Simulation summary

| Compound | Space group | Theory | Result |
|---|---|---|---|
| Sr2Ir3Ge5 | Ibam | DFT (r2SCAN) | DOS at the Fermi level (SOC included) 0.38 per eV per atom |
| Pd2AgAu9 | P4/mmm | DFT (r2SCAN) | DOS at the Fermi level (SOC included) 0.36 per eV per atom |
| MnTlCs2Br6 | Fm-3m | r²SCAN+U+rVV10 | DOS at the Fermi level (SOC included) 0.16 per eV per atom |
| Sc4GeTe2S | P2/m | DFT (r2SCAN) | DOS at the Fermi level (SOC included) 0.41 per eV per atom |
| In2ZnHf3 | P4/mmm | DFT (r2SCAN) | DOS at the Fermi level (SOC included) 0.55 per eV per atom |
| Ga3Pt4Ge | Pm | DFT (r2SCAN) | DOS at the Fermi level (SOC included) 0.32 per eV per atom |
| Ni4LaSb12 | Im-3 | DFT (r2SCAN) | DOS at the Fermi level (SOC included) 0.68 per eV per atom |
| BiPd | P2_1/c | DFT (r2SCAN) | DOS at the Fermi level (SOC included) 0.52 per eV per atom |
| KNiUS3 | Cmcm | DFT (r2SCAN) | DOS at the Fermi level (SOC included) 0.29 per eV per atom |
| Ir5Sr2Si4 | Fmmm | DFT (r2SCAN) | DOS at the Fermi level (SOC included) 0.39 per eV per atom |
| LaPt2Zn | Pmmn | DFT (r2SCAN) | DOS at the Fermi level (SOC included) 0.36 per eV per atom; SOC-corrected cohesive energy 4.84 eV/atom |
| AuMn2Se4 | Fd-3m | DFT (r2SCAN) | DOS at the Fermi level (SOC included) 0.46 per eV per atom |
| UMnRbS3 | Cmcm | r²SCAN+rVV10 | DOS at the Fermi level (SOC included) 0.23 per eV per atom |
| IrRhV2 | Cmmm | DFT (r2SCAN) | DOS at the Fermi level (SOC included) 0.60 per eV per atom; SOC-corrected cohesive energy 5.74 eV/atom |
| AlNiPt2 | Cmmm | DFT (r2SCAN) | DOS at the Fermi level (SOC included) 0.54 per eV per atom; SOC-corrected cohesive energy 5.26 eV/atom |
| IrCu2K2O6 | R-3m | DFT (r2SCAN) | DOS at the Fermi level (SOC included) 0.51 per eV per atom; SOC-corrected cohesive energy 4.02 eV/atom |